Compound	Space group	System	Functional	Result	expt.
AsCaRh	No. 62	-	r2SCAN	crystal density 6.44 g/cc; formation energy with respect to competing phases 28 meV per atom; cohesive energy Ec 4.44 eV per atom; electronic DOS g(EF) 0.44 per eV per atom	-
NbO7Sm3	No. 40	-	r2SCAN	crystal density 7.04 g/cc; formation energy with respect to competing phases -7 meV per atom	-
demicheleite-(Cl) (BiClS)	-	-	r2SCAN+rVV10	crystal density 6.10 g/cc; formation energy with respect to competing phases -41 meV per atom; cohesive energy Ec 3.15 eV per atom	density 6.04 g/cm³ (298 K, X-ray)
IClF2	Pnma	-	r2SCAN+D4	crystal density 3.58 g/cc; formation energy with respect to competing phases 98 meV per atom	-
GeZr3	No. 63	-	PBEsol	crystal density 7.00 g/cc; electronic DOS g(EF) 1.09 per eV per atom	-
AuI4KO12	No. 1	-	r2SCAN	crystal density 5.20 g/cc; formation energy with respect to competing phases -8 meV per atom; cohesive energy Ec 2.87 eV per atom	-
Tc2TiW	No. 225	-	r2SCAN	crystal density 11.91 g/cc; formation energy with respect to competing phases -130 meV per atom; cohesive energy Ec 6.75 eV per atom; electronic DOS g(EF) 0.26 per eV per atom	-
IOSb	No. 4	-	r2SCAN	crystal density 4.74 g/cc; formation energy with respect to competing phases 37 meV per atom; cohesive energy Ec 3.14 eV per atom	-
GePtSr	No. 109	-	r2SCAN	crystal density 8.28 g/cc; cohesive energy Ec 4.73 eV per atom; electronic DOS g(EF) 0.373 per eV per atom	-
CaCl2CsN3	No. 62	-	r2SCAN	crystal density 2.62 g/cc; formation energy with respect to competing phases 72 meV per atom; cohesive energy Ec 4.16 eV per atom	-
BrF7Ge	No. 38	-	r2SCAN+rVV10	crystal density 3.42 g/cc; formation energy with respect to competing phases 61 meV per atom; cohesive energy Ec 3.12 eV per atom	-
NaTe	No. 194	-	r2SCAN+rVV10	crystal density 3.95 g/cc; formation energy with respect to competing phases 36 meV per atom; cohesive energy Ec 2.63 eV per atom; electronic DOS g(EF) 0.43 per eV per atom	-
Cr3H4Ni	No. 123	spin polarisation off	r2SCAN	crystal density 6.55 g/cc; cohesive energy Ec 2.79 eV per atom; electronic DOS g(EF) 1.067 per eV per atom	-
BiIPt	No. 129	-	r2SCAN+rVV10	crystal density 10.40 g/cc; formation energy with respect to competing phases 80 meV per atom; cohesive energy Ec 3.64 eV per atom; electronic DOS g(EF) 0.29 per eV per atom	-
F3La	No. 194	-	r2SCAN	crystal density 5.92 g/cc; formation energy with respect to competing phases 19 meV per atom; cohesive energy Ec 6.13 eV per atom	F3La (P-3c1): cohesive energy 6.13 eV per atom (heats of formation); F3La (hexagonal, P-3c1): density 5.94 g/cm³
PtH	P63/mmc	-	r2SCAN	crystal density 18.01 g/cc; formation energy with respect to competing phases 280 meV per atom; cohesive energy Ec 3.73 eV per atom; electronic DOS g(EF) 0.24 per eV per atom	-